Formula, Case, Theory, Remark, Result
otherwise bare GaSb(110), "reaction In(CH3)2* → InCH3* + CH3* (decomposition of an adsorbed fragment; the group's CH3 moves to a surface Ga atom that is three or more bonds from its site, and its In atom bonds to a surface Ga atom that is bonded to its site) at two bonded surface atoms (Ga-CH3 and Sb-In(CH3)2), 1.58 nm² simulation cell", rev-vdW-DF2//r²SCAN+rVV10, not checked against measurements; the surface rearranged as it relaxed, "energy of the products relative to the reactants 0.06 eV; E_rxn to the product, at the best site located -0.19 eV"
SiH₃SiH* → SiH₃* + SiH* on the Sc/Si-terminated ScSi(010) surface (lattice parameters c < a < b), -, RPBE//rev-vdW-DF2, not checked against measurements, reaction energy at infinite separation of the adsorbed species -0.53 eV
bare InP(110), "etch step *PH2 + *PH → *P + PH3(g) (PH3 forming from PH2 and a neighbouring PH; once the site has reacted with 3 HF), 1.47 nm² cell", rev-vdW-DF2//r²SCAN+rVV10, not checked against measurements; the initial surface may have a lower form; the reference surface relaxed to a lower form, E_rxn to the isolated products 1.57 eV; reaction energy with the products still adsorbed 0.69 eV
"CHCHC* splitting into CHC* and CH* on the (110) facet of D0₂₃-ZrAl₃, Al-terminated", -, RPBE//rev-vdW-DF2, not checked against measurements, reaction energy at infinite separation of the adsorbed species 0.64 eV
Hf₂Si₂O₅N₂ in non-crystalline form, "reaction Hf-N + HCl → Hf-Cl + H-N of one molecule with one Hf-N bond, a single typical 2.41 Å bond between the attacked Hf (bound to 5 O, 3 N) and the leaving N (bound to 2 Si, 2 Hf, angles to the bond 90°, 97°, 129°)", r²SCAN+rVV10, this method missed its lab check on reaction energies; a learned potential made the glass; other bonds change too; the search is unsure in glasses with a metal; the molecule falls apart with no barrier; the attacked bond doesn't fully break, overall reaction energy from the free gas molecule and guest-free glass to the product (negative if downhill) 0.21 eV
*Pt(CH₃)₂(CO)₂ + *O → *Pt(CH₂)(CH₃)(CO)₂ + *OH on Pt(111), -, r²SCAN+rVV10//rev-vdW-DF2, this method puts whole depositions too far uphill; a bond is so stretched that an adsorbate may be little more than its pieces; a ligand is bound by another atom than usual, reaction energy at infinite separation of the adsorbed species -0.43 eV
the reaction CCHCHCHCC* → CCHCHCHC* + C* on Al/Ru-terminated RuAl(110), -, optB88-vdW//rev-vdW-DF2, not checked against measurements, reaction energy at infinite separation of the adsorbed species -0.53 eV
reaction Al(CH3CH(CH2)CH3)3Cl* → Al(CH3CH(CH2)CH3)3* + Cl* on Al/Cu-terminated θ-CuAl2(101), -, r²SCAN+rVV10//rev-vdW-DF2, this method puts whole depositions too far uphill, reaction energy at infinite separation of the adsorbed species -0.24 eV
dissociation of adsorbed C₂H₆ into C₂H₅* and H* on Al-terminated Ni₂Al₃(10-11), -, RPBE//rev-vdW-DF2, not checked against measurements, reaction energy at infinite separation of the adsorbed species -0.23 eV
bond scission of adsorbed CH₂CH(CH₂)O that gives CH₂CHCH₂* and O* on rhodium (100), -, rev-vdW-DF2, not checked against measurements, reaction energy at infinite separation of the adsorbed species -0.62 eV
"amorphous Si₂N₂O with 1.7 × 10¹⁴ NH₂/cm², 3.4 × 10¹⁴ OH/cm² and 3.4 × 10¹⁴ NH/cm²", "etch step (*N)(*O)2Si(NH2) + HF(g) + HF(g) → (*O)2SiF(NH2) + *NH + HF(g) (HF breaking the Si-N back bond, with a second HF as the proton's relay), Si site with initial bond lengths Si-O 1.63, 1.64 Å and Si-N 1.71, 1.72 Å, breaking the 1.72 Å bond, 1.18 nm² cell", HSE06-D3(BJ)//r²SCAN+rVV10, "not checked against measurements; its edge-sharing tetrahedra may be unusually reactive; one patch of a glass that a learned potential made; one site of one small amorphous model; the surface is metastable, as it has a lower form", ΔE_rxn with reactants and products at infinite separation -0.43 eV; reaction energy from separated reactants to adsorbed products -0.85 eV; energy required to desorb the volatile reaction product 0.42 eV
dissociation of adsorbed CHNH₂ into CHNH* and H* on Si-terminated Mo₅Si₃(110), -, optB88-vdW//rev-vdW-DF2, not checked against measurements, reaction energy at infinite separation of the adsorbed species -0.44 eV